Relaxed structures from a DFT study of the aqueous cleavage of the In-N bond of InF2(H2O)-NHIn(OH)2(H2O) (a cluster model of InN) by HCl; 3 further explicit waters, its parts already together

They can include metastable forms and fragments. Learned potentials proposed many of the starting structures.

The reactants' complex (1 Cl, 2 F, 14 H, 2 In, 1 N and 7 O atoms, singlet), relaxed in B3LYP-D4 in a continuum of water:
27
pbc="F F F"
O 3.743 0.353 0.754
In 1.717 0.25 0.496
O 0.502 1.776 -0.286
O 2.031 -0.591 -1.614
N 0.397 -1.438 0.892
In -1.658 -0.871 1.157
O -1.914 0.97 0.017
F -3.173 -1.797 2.131
F -1.245 0.345 2.831
Cl -2.72 0.115 -2.905
O 0.343 1.017 -2.879
O -2.351 -1.973 -0.701
O 1.231 1.057 2.611
H 3.939 0.72 1.63
H 0.718 2.647 0.081
H 1.423 -0.09 -2.236
H 2.933 -0.454 -1.947
H 0.473 -2.12 0.132
H -2.244 0.803 -0.902
H -0.979 1.384 -0.097
H -2.506 -1.371 -1.482
H 0.347 1.48 -2.003
H -0.579 0.687 -2.971
H -3.182 -2.46 -0.57
H 0.719 -1.917 1.739
H 0.276 0.83 2.81
H 1.76 0.646 3.313

The products' complex (1 Cl, 2 F, 14 H, 2 In, 1 N and 7 O atoms, singlet), relaxed in B3LYP-D4 in a continuum of water:
27
pbc="F F F"
O -2.372 2.877 0.146
In -1.027 1.334 -0.052
O 0.402 1.394 -1.56
O -2.396 0.256 -1.531
N -1.398 -0.316 1.371
In 2.161 -1.268 0.306
O -1.383 -2.166 -1.769
F 1.203 -2.043 -1.383
F 0.658 -2.222 1.407
Cl 4.132 -2.66 0.442
O 2.677 0.405 -1.076
O 2.246 0.25 1.752
O 0.593 2.127 1.289
H -1.984 3.579 0.69
H 0.052 0.996 -2.372
H -2.067 -0.691 -1.637
H -3.315 0.192 -1.226
H -2.291 -0.775 1.169
H -0.405 -2.127 -1.595
H -1.737 -2.768 -1.096
H 2.021 -0.127 2.617
H 1.762 0.84 -1.318
H 3.05 0.084 -1.913
H -0.66 -1.046 1.363
H -1.454 0.049 2.326
H 0.257 2.451 2.139
H 1.276 1.377 1.51

An intermediate (1 Cl, 2 F, 14 H, 2 In, 1 N and 7 O atoms, singlet), relaxed in B3LYP-D4 in a continuum of water:
27
pbc="F F F"
O -3.48 2.066 -0.093
In -1.702 1.049 -0.216
O -0.434 1.334 -1.857
O -2.544 -0.792 -1.355
N -0.902 -0.396 1.163
In 0.693 -1.706 0.383
O 1.812 1.934 1.531
F -0.636 -2.497 -1.072
F 2.204 -0.662 1.434
Cl 0.462 -3.568 2.003
O 1.372 -0.395 -1.325
O 2.342 -3.018 -0.587
O -0.608 2.763 0.842
H -4.203 1.49 -0.386
H -0.063 2.23 -1.846
H -2.717 -0.61 -2.292
H -1.845 -1.511 -1.335
H -1.661 -0.997 1.499
H 2.501 2.33 0.977
H 1.969 0.953 1.484
H 2.873 -3.524 0.051
H 2.179 0.081 -1.072
H 0.686 0.331 -1.578
H 2.981 -2.506 -1.112
H -0.546 0.089 1.992
H -1.045 3.068 1.654
H 0.312 2.462 1.115

The products' complex (1 Cl, 2 F, 14 H, 2 In, 1 N and 7 O atoms, singlet), relaxed in B3LYP-D4 in a continuum of water:
27
pbc="F F F"
O -2.998 2.964 0.013
In -1.641 1.419 0.204
O -0.213 2.603 -1.192
O 2.647 -2.978 0.326
N -2.737 0.035 1.649
In 2.316 -0.867 -0.589
O -1.633 -0.121 -1.226
F 2.874 -1.616 -2.438
F 1.793 1.021 -1.35
Cl 4.569 -0.217 0.156
O 0.308 -1.731 -1.018
O 1.429 -0.456 1.398
O -0.076 1.556 1.598
H -3.803 2.754 0.51
H 0.59 2.015 -1.311
H 1.945 -3.6 0.071
H 3.479 -3.404 0.058
H -3.616 -0.313 1.258
H -0.483 -1.058 -1.105
H -1.549 0.267 -2.11
H 0.91 -1.209 1.723
H -0.578 2.743 -2.08
H 0.317 -2.245 -1.84
H -2.164 -0.783 1.877
H -2.96 0.501 2.533
H 0.467 2.337 1.414
H 0.808 0.382 1.471

The reactants' complex (1 Cl, 2 F, 14 H, 2 In, 1 N and 7 O atoms, singlet), relaxed in B3LYP-D4 in a continuum of water:
27
pbc="F F F"
O -2.563 2.739 -1.297
In -0.946 1.582 -0.803
O 1.03 2.159 -1.154
O -0.835 0.402 -2.804
N -1.032 -0.326 0.216
In 0.805 -1.501 0.089
O 0.858 -1.467 2.389
F 2.415 -2.77 0.129
F 0.721 -1.513 -2.025
Cl 1.486 1.503 3.028
O 2.169 0.276 0.177
O -0.422 -3.442 0.302
O -0.736 2.689 1.206
H -2.885 2.486 -2.176
H 1.226 2.125 -2.103
H -0.245 -0.387 -2.619
H -1.689 0.039 -3.087
H -1.8 -0.877 -0.179
H 1.564 -2.019 2.765
H 1.036 -0.546 2.718
H 0.042 -4.236 -0.014
H 2.136 0.66 1.085
H 1.802 1.031 -0.412
H -1.274 -3.434 -0.168
H -1.268 -0.18 1.201
H -1.554 2.702 1.73
H -0.041 2.304 1.805
